Calculated properties

Formula & Space group & Case & Theory & Remark & Ionization potential [eV] & lab value \\
\hline
ordered Hf₀.₇₅Zr₀.₂₅Se₂ & C2/m & atomically thin sheet, number of layers: 1 & r2SCAN+D3(BJ) & - & 5.9 & - \\
β-silicon carbide & - & (110) face, H-terminated 6.2 Å slab & PBE & - & 5.2 & - \\
indium phosphide & - & (110) face, film thickness 4.2 Å & PBEsol & - & 5.4 & ionisation energy = 5.69 eV ((110) face, photothreshold) \\
Sn2SSe & R-3m & (11-20) surface, 4.1 Å film & MS2 & - & 5.0 & - \\
gamma-copper(I) bromide & - & (110) face, film thickness 10.1 Å & PBE & - & 5.0 & - \\
Al₂GeO₇Si & Cm & (010) face, film thickness 3.9 Å & r2SCAN & - & 6.0 & - \\
MgO & P42/mnm & (100) surface, 13.9 Å film & r2SCAN+D4 & - & 5.8 & MgO (rock-salt, Fm-3m): ionisation energy = 6.7 eV ((100) face) \\
rock-salt cesium bromide & Fm3̄m & (001) face, film thickness 7.2 Å & PBEsol & - & 5.7 & CsBr (Pm-3m): ionisation energy = 7.29 eV (photoelectric threshold) \\
AsCd & Pbca & (010) face, film thickness 7.8 Å & PBEsol & - & 4.6 & - \\
KAlMo2O8 & P-3m1 & (10-10) surface, 9.7 Å film & r2SCAN & - & 6.6 & - \\
2H-WSSe & P63mc & sheet, 1 layer & vdW-DF-cx & doubtful & 5.3 & - \\
Al₄BSb₅ & Imm2 & (100) face, film thickness 8.4 Å & PBEsol & - & 4.9 & - \\
ordered Cd₀.₅Hg₀.₅Te & P3m1 & (112̄0) face, film thickness 6.9 Å & r2SCAN & - & 5.5 & - \\
CdHgS₃Zn & Imm2 & (010) face, film thickness 4.0 Å & LDA & - & 5.8 & - \\
LuCuS2 & P3m1 & (11-20) surface, 3.8 Å film & PBEsol & - & 5.2 & - \\
SnGeO4 & P21/c & (010) surface, 7.0 Å film & HSE03 & - & 9.1 & - \\
Cs₂F₆MoTl & Fm3̄m & (110) face, film thickness 6.8 Å & PBE & - & 2.9 & - \\
beta-potassium bismuth sulfide & - & (112̄0) face, film thickness 4.2 Å & PBE & - & 4.5 & - \\
Hf₂S₃Se₅Zr₂ & - & atomically thin sheet & PBE & - & 5.6 & - \\
ordered Ga₀.₈Al₀.₂Sb & R3m & (112̄0) face, film thickness 8.7 Å & PW91 & - & 4.6 & - \\
silica & - & (010)-oriented slab, roughly 9 angstroms thick & LDA & - & 6.9 & - \\
cinnabar CdTe & P3121 & (10-10) surface, 17.0 Å film & PBEsol & - & 4.8 & CdTe (F-43m): ionisation energy = 5.8 eV \\
ordered W₀.₅Mo₀.₅Se₂ & Pmma & atomically thin sheet, number of layers: 1 & LDA & - & 5.5 & - \\
germanium & Ia3̄ & (110) face, H-terminated 7.4 Å slab & PBEsol & - & 4.4 & - \\
AsBiGaIn & R3m & (112̄0) face, film thickness 4.4 Å & HSE06+D4 & - & 5.0 & - \\
ordered Sn₀.₅Si₀.₅O₂ & C222₁ & (110) face, film thickness 10.5 Å & revPBE+D3(BJ) & - & 8.4 & - \\
yttrium oxyiodide & P4/nmm & atomically thin sheet, number of layers: 1 & LDA & - & 6.5 & - \\
anatase hafnium oxide & - & (110) face, film thickness 4.2 Å & PBEsol & - & 5.3 & - \\
AlBN₂ & P3m1 & (112̄0) face, film thickness 5.7 Å & PBEsol & - & 5.1 & - \\
gamma-stannous fluoride & P4₁2₁2 & (001) face, film thickness 12.4 Å & LDA & - & 6.0 & - \\
Ge5SiAsP5 & - & sheet & PBEsol & doubtful & 5.6 & - \\
CGePb₂ & R3m & (112̄0) face, film thickness 4.0 Å & PBE & - & 4.4 & - \\